{"compound": "ThRhAl", "space_group": "P-62m", "method": "DFT-r2SCAN", "net spin moment [μB per atom]": 0.0}
{"compound": "monoclinic CaMn2F6", "space_group": "C2/m", "method": "DFT-r2SCAN", "average volume per atom [A^3/atom]": 12}
{"compound": "triclinic LaYCoAlO6", "space_group": "P-1", "system": "spin-paired calculation", "method": "r2SCAN+U", "crystal density [g/cm^3]": 6.41}
{"compound": "orthorhombic Rb2CrO3", "space_group": "Cmcm", "method": "r2SCAN+U", "average volume per atom [A^3/atom]": 20}
{"compound": "cubic PdSn", "space_group": "Fm-3m", "method": "DFT-r2SCAN", "crystal density [g/cm^3]": 9.03, "cohesive energy [eV per atom]": 3.90, "N(E_F) [per eV per atom]": 0.487}
{"compound": "rhombohedral H3POF6", "space_group": "R3", "method": "DFT-PBE", "calculated smallest direct gap [eV]": 7.17}
{"compound": "BeV4O5", "space_group": "Cm", "method": "DFT-r2SCAN", "formation energy [eV per atom]": -2.2}
{"compound": "Chevrel phase MgMo6S8", "method": "DFT-PBE", "crystal density [g/cm^3]": 5.18, "energy relative to the most stable decomposition products [meV/atom]": 45, "cohesive energy [eV per atom]": 5.03, "N(E_F) [per eV per atom]": 0.60}
{"compound": "FeMoCl6", "space_group": "Cc", "method": "r2SCAN+U+rVV10", "remark": "the magnetic order is undecided", "maximum local moment m_max [μ_B]": 4.04, "magnetization [T]": 0.12, "energy gain of the FM state over the most stable alternative spin configuration [meV per magnetic atom]": -41}
{"compound": "ThCr2Si2-type BaPd2As2", "space_group": "I4/mmm", "method": "BEEF-vdW", "net spin moment [μB per atom]": 0.0}
{"compound": "cubic Sr2CrVO6", "space_group": "Fm-3m", "method": "DFT-r2SCAN", "maximum local moment m_max [μ_B]": 2.16, "magnetization [T]": 0.00, "energy gain of the FM state over the most stable alternative spin configuration [meV per magnetic atom]": -84.2}
{"compound": "Ba2AsI2", "space_group": "C2/m", "method": "DFT-HSE06", "calculated smallest direct gap [eV]": 1.45}
{"compound": "2H-LiTaS2", "method": "BEEF-vdW", "average volume per atom [A^3/atom]": 16}
{"compound": "2H-WSeS", "space_group": "P63mc", "method": "DFT-r2SCAN", "crystal density [g/cm^3]": 8.04, "energy relative to the most stable decomposition products [meV/atom]": 8, "cohesive energy [eV per atom]": 5.23}
{"compound": "rhombohedral Cu4Au3", "space_group": "R-3m", "method": "DFT-r2SCAN", "bulk modulus K [GPa]": 143}
{"compound": "monoclinic Nb2Mo2O11", "space_group": "C2/m", "method": "DFT-HSE06", "calculated VBM–CBM gap [eV]": 3.5}
{"compound": "orthorhombic KNiSb", "space_group": "Pnma", "method": "DFT-r2SCAN", "crystal density [g/cm^3]": 4.30, "energy relative to the most stable decomposition products [meV/atom]": 86, "cohesive energy [eV per atom]": 2.99, "N(E_F) [per eV per atom]": 0.63}
{"compound": "KLa(O2)2", "space_group": "I-42d", "method": "PBEsol, harmonic", "PBEsol frequency of the lowest zone-center optical mode (imaginary given as negative) [cm⁻¹]": -41, "highest zone-centre vibrational frequency in PBEsol neglecting LO–TO splitting [cm⁻¹]": 873, "PBEsol frequency of the softest cell-doubling mode (negative values denote imaginary modes) [cm⁻¹]": -43, "PBEsol frequency of the most unstable phonon mode (negative, or 0 if no mode is unstable) [cm⁻¹]": -43, "maximum phonon frequency (PBEsol) [cm⁻¹]": 873}
{"compound": "Ag(IO3)2", "space_group": "P21/c", "method": "HSE06+D3", "formation energy [eV per atom]": -0.1}
{"compound": "perovskite RbVF3", "method": "DFT-r2SCAN", "formation energy [eV per atom]": -3.1}
{"compound": "tetragonal ordered LiBr0.75Cl0.25", "space_group": "I-42m", "method": "PBEsol, at 300 K with vibrations", "V(300 K) from PBEsol including phonons [A^3/atom]": 23.95}
{"compound": "orthorhombic CuIn2TiO6", "space_group": "Pmma", "method": "r2SCAN+U", "formation energy [eV per atom]": -2.1}
{"compound": "trigonal MgFeO2(OH)", "space_group": "P-3m1", "method": "r2SCAN+rVV10", "calculated VBM–CBM gap [eV]": 1.3}
{"compound": "monoclinic MnPd2O6", "space_group": "P2/m", "method": "r2SCAN+U", "remark": "the magnetic order is undecided", "net spin moment [μB per atom]": 0.3}